Calculated properties

When Zn migration by the interstitial mechanism in zinc-blende GaP (space group F-43m) (path: the lowest for long-range travel, charge 0) is calculated with HSE06 hybrid DFT (remark: a rival form or path lies close; not checked against measurements), the ΔP$_{min}$, lowest principal value of the transition-state elastic dipole tensor less the orientational average of the ground-state one (P > 0 for expansion) is -4.2 eV, the second-largest eigenvalue of the migration dipole tensor P$_{sad}$ − ⟨P$_{gs}$⟩, ground state averaged over its orientations, positive sign for dilation is -0.4 eV and the highest principal value of the activation elastic dipole tensor (saddle point minus orientation-averaged ground state, positive for expansion) is 2.2 eV.

When diffusion of interstitial Na in wurtzite BeO (path: the lowest for long-range travel within one plane, charge +1) is calculated with r2SCAN meta-GGA (remark: not checked against measurements), the ΔP$_{min}$, lowest principal value of the transition-state elastic dipole tensor less the orientational average of the ground-state one (P > 0 for expansion) is -3.5 eV, the second-largest eigenvalue of the migration dipole tensor P$_{sad}$ − ⟨P$_{gs}$⟩, ground state averaged over its orientations, positive sign for dilation is -3.5 eV and the highest principal value of the activation elastic dipole tensor (saddle point minus orientation-averaged ground state, positive for expansion) is 8.0 eV.

We ran DFT (PBEsol) on diffusion of interstitial Ga in zincblende AlAs (path: the lowest for long-range travel, charge +1) (remark: not checked against measurements) and found that its ΔP$_{min}$, lowest principal value of the transition-state elastic dipole tensor less the orientational average of the ground-state one (P > 0 for expansion) is -3.0 eV, its second-largest eigenvalue of the migration dipole tensor P$_{sad}$ − ⟨P$_{gs}$⟩, ground state averaged over its orientations, positive sign for dilation is 0.3 eV and its highest principal value of the activation elastic dipole tensor (saddle point minus orientation-averaged ground state, positive for expansion) is 12.4 eV.

When He migration by the interstitial mechanism in Ni (space group Fm-3m) (path: the lowest for long-range travel) is calculated with RPBE (remark: this method missed its lab check), the ΔP$_{min}$, lowest principal value of the transition-state elastic dipole tensor less the orientational average of the ground-state one (P > 0 for expansion) is -1.3 eV, the second-largest eigenvalue of the migration dipole tensor P$_{sad}$ − ⟨P$_{gs}$⟩, ground state averaged over its orientations, positive sign for dilation is -0.4 eV and the highest principal value of the activation elastic dipole tensor (saddle point minus orientation-averaged ground state, positive for expansion) is 0.9 eV.

We ran DFT (PBEsol) on diffusion of interstitial vanadium in hafnon (HfSiO$_{4}$) (path: the lowest for long-range travel along one line, charge +2) (remark: the supercell may bias an open shell's anisotropy; not checked against measurements) and found that its ΔP$_{min}$, lowest principal value of the transition-state elastic dipole tensor less the orientational average of the ground-state one (P > 0 for expansion) is -3.6 eV, its second-largest eigenvalue of the migration dipole tensor P$_{sad}$ − ⟨P$_{gs}$⟩, ground state averaged over its orientations, positive sign for dilation is 2.6 eV and its highest principal value of the activation elastic dipole tensor (saddle point minus orientation-averaged ground state, positive for expansion) is 7.5 eV.

When vacancy-assisted diffusion of substitutional Zn on Y sites in cubic Y$_{2}$O$_{3}$ (space group Ia$\bar{3}$, no. 206) (path: the lowest for long-range travel, charge -4) is calculated with DFT (PBEsol) (remark: the pair may not be bound; a rival form or path lies close; not checked against measurements), the ΔP$_{min}$, lowest principal value of the transition-state elastic dipole tensor less the orientational average of the ground-state one (P > 0 for expansion) is -13.5 eV, the second-largest eigenvalue of the migration dipole tensor P$_{sad}$ − ⟨P$_{gs}$⟩, ground state averaged over its orientations, positive sign for dilation is -9.3 eV and the highest principal value of the activation elastic dipole tensor (saddle point minus orientation-averaged ground state, positive for expansion) is 2.5 eV.

When diffusion of interstitial Au in c-BN (path: the lowest for long-range travel, charge +1) is calculated with HSE06 hybrid DFT (remark: not checked against measurements), the ΔP$_{min}$, lowest principal value of the transition-state elastic dipole tensor less the orientational average of the ground-state one (P > 0 for expansion) is -22.7 eV, the second-largest eigenvalue of the migration dipole tensor P$_{sad}$ − ⟨P$_{gs}$⟩, ground state averaged over its orientations, positive sign for dilation is 7.6 eV and the highest principal value of the activation elastic dipole tensor (saddle point minus orientation-averaged ground state, positive for expansion) is 34.5 eV.

We ran DFT (PBEsol) on vacancy-assisted diffusion of substitutional Sb on Si sites in 3C-SiC (path: the lowest for long-range travel, charge +1) (remark: not checked against measurements) and found that its ΔP$_{min}$, lowest principal value of the transition-state elastic dipole tensor less the orientational average of the ground-state one (P > 0 for expansion) is -0.7 eV, its second-largest eigenvalue of the migration dipole tensor P$_{sad}$ − ⟨P$_{gs}$⟩, ground state averaged over its orientations, positive sign for dilation is 11.4 eV and its highest principal value of the activation elastic dipole tensor (saddle point minus orientation-averaged ground state, positive for expansion) is 30.5 eV.

We ran r2SCAN meta-GGA on diffusion of interstitial Br in cubic BAs (path: the lowest for long-range travel, charge +1) (remark: an unconfirmed saddle; not checked against measurements) and found that its ΔP$_{min}$, lowest principal value of the transition-state elastic dipole tensor less the orientational average of the ground-state one (P > 0 for expansion) is -7.7 eV, its second-largest eigenvalue of the migration dipole tensor P$_{sad}$ − ⟨P$_{gs}$⟩, ground state averaged over its orientations, positive sign for dilation is -5.9 eV and its highest principal value of the activation elastic dipole tensor (saddle point minus orientation-averaged ground state, positive for expansion) is 16.0 eV.